Computed values

Calculations on a peroxide center from intrinsic hole trapping (q = +2) in low-density amorphous InGaZnO4 at 5.53 g/cc (on atoms within a few Å of an O site at the top of the valence band, originally bonded to Ga at 1.84 Å, Zn at 1.87 Å, Zn at 1.91 Å) with HSE06 (relaxed in HSE06) (remark: a learned potential made the glass; not checked against measurements, and a related check on crystals missed; one site in one model; the glass itself moved as HSE06 relaxed it) yield a correlation energy U including structural relaxation of -0.47 eV.

With TASK, we obtain for a near-interface oxygen vacancy at SiO2/4H-SiC(11-20) (2.0 Å into the amorphous SiO2 from interface 1, at a site bonded to 2 Si) (remark: one site in one model; the same calculation in HSE06 missed its lab check) a U_eff = E(q+1) + E(q−1) − 2E(q) at q = +1 of -0.47 eV.

Calculations on an O-O dimer formed by self-trapped holes (peroxide, defect charge +2) in an amorphous oxide with cation ratio In:Ga:Zn = 2:1:1 (on atoms within a few Å of an O site at the top of the valence band, originally bonded to Ga at 1.94 Å, Zn at 1.95 Å, In at 2.06 Å) with hybrid DFT (HSE06) (remark: a learned potential made the glass; not checked against measurements, and a related check on crystals missed; a single hole may be bound too weakly; one site in one model) yield a correlation energy U including structural relaxation of -0.85 eV.

With DFT (r2SCAN), we obtain for substitutional N on the O site in amorphous In-Ga-O (In:Ga = 2:1) (at an O site originally bonded to Ga at 1.85 Å, In at 2.17 Å, In at 2.18 Å, Ga at 2.23 Å) (remark: a learned potential made the glass; not checked against measurements, and a related check on crystals missed; a single hole may be bound too weakly; one site in one model) a correlation energy U including structural relaxation of -0.11 eV.